compound  symmetry  case  method  remark  result
scheelite-type HfGeO4  -  point defect Ge_Hf  HSE06  -  (4+/2+) defect level above the top of the valence band 0.96 eV; (4+/2+) defect level below the bottom of the conduction band 5.28 eV; (2+/0) defect level above the top of the valence band 0.99 eV; (2+/0) defect level below the bottom of the conduction band 5.25 eV; (0/2−) defect level above the top of the valence band 3.72 eV; (0/2−) defect level below the bottom of the conduction band 2.53 eV
monoclinic ZrO2  P21/c  Ca on Zr's site next to Ta on Zr's site  HSE06  -  (−/2−) defect level above the top of the valence band 4.95 eV; (−/2−) defect level below the bottom of the conduction band 0.26 eV
HfO2  Pca21  Ta on Hf's site next to Y on Hf's site  r²SCAN  -  (+/0) defect level above the top of the valence band -0.12 eV; (0/−) defect level above the top of the valence band 4.10 eV
YSc3O6  Ia-3, cubic  point defect Sc_i  HSE06  -  (3+/2+) defect level above the top of the valence band 4.26 eV; (3+/2+) defect level below the bottom of the conduction band 1.17 eV; (2+/+) defect level above the top of the valence band 4.57 eV; (2+/+) defect level below the bottom of the conduction band 0.86 eV; (+/0) defect level above the top of the valence band 5.31 eV; (+/0) defect level below the bottom of the conduction band 0.12 eV
YAgSe2  P212121, orthorhombic  point defect Zr_Y  DD-RSH-CAM  -  (+/0) defect level above the top of the valence band 1.57 eV; (+/0) defect level below the bottom of the conduction band 0.76 eV; (0/−) defect level above the top of the valence band 2.23 eV; (0/−) defect level below the bottom of the conduction band 0.09 eV
rhombohedral BiI3  -  point defect Cu_i  r2SCAN+rVV10 with HSE06 band edges  further charges may be stable  (2+/+) defect level above the top of the valence band 0.68 eV; (2+/+) defect level below the bottom of the conduction band 2.41 eV; (+/−) defect level above the top of the valence band 2.23 eV; (+/−) defect level below the bottom of the conduction band 0.85 eV
La3CoWO6S3  P63/m, hexagonal  point defect V_W  r2SCAN with HSE06 band edges  -  (5−/6−) defect level above the top of the valence band 1.17 eV; (5−/6−) defect level below the bottom of the conduction band 0.80 eV
wurtzite ZnO  P63mc, hexagonal  nearest-neighbor Cl_O–Cu_Zn pair  PBE0  -  (+/0) defect level above the top of the valence band 2.43 eV
AlVO4  P-1  Si on Al's site, site 2i at 0.46 0.38 0.71  r2SCAN with HSE06 band edges  further charges may be stable  (+/0) defect level above the top of the valence band 3.58 eV; (+/0) defect level below the bottom of the conduction band 1.14 eV
BaMg2Sb2  P-3m1  Li on Mg's site  r2SCAN+rVV10 with HSE06 band edges  -  (0/−) defect level above the top of the valence band 0.03 eV; (0/−) defect level below the bottom of the conduction band 1.33 eV
Ga5As3Se3  Pmm2, orthorhombic  point defect Cr_Ga, site 2g at 0 0.34 0.01  r2SCAN+rVV10 with HSE06 band edges  -  (+/0) defect level above the top of the valence band 0.08 eV; (+/0) defect level below the bottom of the conduction band 1.39 eV; (0/−) defect level above the top of the valence band 0.93 eV; (0/−) defect level below the bottom of the conduction band 0.54 eV
Mg3ZnO4  Pmmm  O vacancy, site 2s at 0.5 0 0.24  DD-RSH-CAM  further charges may be stable  (2+/+) defect level above the top of the valence band 3.57 eV; (2+/+) defect level below the bottom of the conduction band 3.23 eV; (+/0) defect level above the top of the valence band 4.18 eV; (+/0) defect level below the bottom of the conduction band 2.62 eV